First-principles data

Task: estimate the r2SCAN result for zinc-blende ZnS (remark: doubtful).
Answer: mean phonon thermal conductivity κ_ph at a temperature of 300 K 35.66 W/(m·K)
As measured, ZnS (F-43m) has a thermal conductivity of 27 W/(m K) (m-ZnS grade).

Task: estimate the r2SCAN result for tetragonal MgZnTe2 in P-4m2 (4 + 4 superlattice).
Answer: mean phonon thermal conductivity κ_ph at a temperature of 300 K 9.837 W/(m·K), κ_L (⊥ c, 300 K) 10.76 W/(m·K), lattice thermal conductivity κ_L along c at 300 K 7.985 W/(m·K) and average lattice thermal conductivity of the isotopically pure crystal at 300 K 10.21 W/(m·K)

Task: estimate the r2SCAN result for orthorhombic CdHg2S3 in Imm2 (remark: doubtful: two programs disagree under PBEsol).
Answer: mean phonon thermal conductivity κ_ph at a temperature of 300 K 0.913 W/(m·K) and average lattice thermal conductivity of the isotopically pure crystal at 300 K 0.918 W/(m·K)

Task: estimate the r2SCAN result for hexagonal SnSi3 in P-6m2 (remark: doubtful).
Answer: mean phonon thermal conductivity κ_ph at a temperature of 300 K 47.00 W/(m·K), lattice thermal conductivity κ_L along c at 300 K 25.86 W/(m·K) and average lattice thermal conductivity of the isotopically pure crystal at 300 K 52.67 W/(m·K)

Task: estimate the PET-MAD-S 1.6 (machine-learned potential) result for trigonal Ga2Al2PAs3 in P3m1.
Answer: mean phonon thermal conductivity κ_ph at a temperature of 300 K 31.48 W/(m·K), κ_L (⊥ c, 300 K) 37.33 W/(m·K), lattice thermal conductivity κ_L along c at 300 K 19.78 W/(m·K) and average lattice thermal conductivity of the isotopically pure crystal at 300 K 31.91 W/(m·K)

Task: estimate the r2SCAN result for ScGaAl2N4 in Cmmm (at 12 GPa).
Answer: mean phonon thermal conductivity κ_ph at a temperature of 300 K 23.51 W/(m·K) and average lattice thermal conductivity of the isotopically pure crystal at 300 K 23.70 W/(m·K)

Task: estimate the PET-MAD-S 1.6+D3(BJ) (machine-learned potential) result for ZnSiN2 in I-42d (at 3 GPa).
Answer: mean phonon thermal conductivity κ_ph at a temperature of 300 K 59.32 W/(m·K), κ_L (⊥ c, 300 K) 58.54 W/(m·K), lattice thermal conductivity κ_L along c at 300 K 60.88 W/(m·K) and average lattice thermal conductivity of the isotopically pure crystal at 300 K 63.56 W/(m·K)

Q: What does PET-OMat-S (machine-learned potential) give for rhombohedral MgHfO3 in R3c?
A: The mean phonon thermal conductivity κ_ph at a temperature of 300 K is 10.04 W/(m·K), the κ_L (⊥ c, 300 K) is 9.664 W/(m·K), the lattice thermal conductivity κ_L along c at 300 K is 10.80 W/(m·K) and the average lattice thermal conductivity of the isotopically pure crystal at 300 K is 10.11 W/(m·K).

Q: What does PET-OMat-S+D3(BJ) (machine-learned potential) give for trigonal ScIn2N3 in P-3m1 (-0.5% biaxial strain in the (0001) plane)?
A: The mean phonon thermal conductivity κ_ph at a temperature of 300 K is 10.26 W/(m·K), the κ_L (⊥ c, 300 K) is 10.58 W/(m·K), the lattice thermal conductivity κ_L along c at 300 K is 9.612 W/(m·K) and the average lattice thermal conductivity of the isotopically pure crystal at 300 K is 10.27 W/(m·K).

Q: What does PET-MAD-S 1.6 (machine-learned potential) give for tetragonal MgCd2S2Se in I-4m2 (+0.8% biaxial strain in the (001) plane)?
A: The mean phonon thermal conductivity κ_ph at a temperature of 300 K is 7.513 W/(m·K), the κ_L (⊥ c, 300 K) is 8.412 W/(m·K) and the average lattice thermal conductivity of the isotopically pure crystal at 300 K is 7.716 W/(m·K).

Q: What does PBEsol give for wurtzite MgSe?
A: The mean phonon thermal conductivity κ_ph at a temperature of 300 K is 16.16 W/(m·K), the κ_L (⊥ c, 300 K) is 15.28 W/(m·K), the lattice thermal conductivity κ_L along c at 300 K is 17.93 W/(m·K) and the average lattice thermal conductivity of the isotopically pure crystal at 300 K is 17.24 W/(m·K).

Task: estimate the PET-MAD-S 1.6 (machine-learned potential) result for hexagonal Cd2ZnS3 in P63mc.
Answer: mean phonon thermal conductivity κ_ph at a temperature of 300 K 6.722 W/(m·K), κ_L (⊥ c, 300 K) 6.829 W/(m·K), lattice thermal conductivity κ_L along c at 300 K 6.508 W/(m·K) and average lattice thermal conductivity of the isotopically pure crystal at 300 K 6.967 W/(m·K)